Calculated properties

compound & symmetry & system & functional & result \\
\hline
BaB2Se4 & Cccm & Se_i & r²SCAN+rVV10 with HSE06 band edges & trap level Et − Ev (+2/0) 0.60 eV; trap depth Ec − Et (+2/0) 1.94 eV; trap level Et − Ev (0/-1) 2.28 eV; trap depth Ec − Et (0/-1) 0.26 eV \\
Y2Zn3Ge (010) surface & Fmmm & terminated by YZnGe over YZn2 and, on the other side, terminated by YZn2 over YZnGe & r2SCAN meta-GGA & surface energy averaged over both terminations 1.48 J m⁻²; directionally averaged mean tensile surface stress f 1.4 N/m \\
α-quartz-type GaAsO4 (01-12) surface & - & terminated by O over O, from the bulk band edges & r2SCAN meta-GGA & electron affinity (EA) 4.58 eV \\
SrCuO2 & Cmcm & (001) surface, ending in SrCuO2 over SrCuO2 & r2SCAN meta-GGA & E_surf 1.05 J m⁻² \\